Calculated properties

thiophene adsorbed on Co(0001), with a full layer of H in fcc hollows, coverage 1.19 per nm², intact | r2SCAN+rVV10 (remark: at best metastable, as a reacted form is lower in r2SCAN+rVV10) | shortest nonbonded distance from adsorbate S to surface Co 3.82 Å